{"formula": "a free-standing (111) film of 5 cation layers cut from non-polar orthorhombic (Pbcn) ZrO2", "case": "indexed on a 5.0 × 5.6 × 5.2 Å cell, with 1 HF taken up on each face per 48 Å² cell", "xc": "r2SCAN+rVV10", "remark": "not checked against measurements; the Pbcn crystal isn't quite a minimum; it may have no barrier to the lower form; only metastable", "specific surface energy (mean of both faces, relative to the crystal and free HF at 0 K) [J/m²]": 0.70, "total energy referenced to the bulk monoclinic (P21/c) crystal and isolated HF molecules at T = 0 K [meV per cation]": 351.8, "[E(slab + n HF) − E(bare slab) − n E(HF)]/n [eV]": -2.523, "relative energy (vs. this slab's lowest-energy structure found) [meV per cation]": 68}
{"formula": "Si0.5Ge0.5(100)-(2×1), with one Cl on each dimer atom", "case": "reaction Cl* + GeH4 → H* + GeH3Cl, 1.22 nm² cell, gas at 10 Pa", "xc": "transition-state theory on rev-vdW-DF2//r2SCAN+rVV10", "remark": "this method missed its lab check on sticking probabilities; one random arrangement of the alloy", "Arrhenius activation energy for reaction from the adsorbed state (250 °C) [eV]": 1.24, "log10 of the rate constant from the adsorbed state in s⁻¹ at 250 °C": -0.9, "base-10 logarithm of the reverse rate coefficient in s⁻¹ at 250 °C": 3.1, "log10 of the reaction probability at 250 °C": -14.0}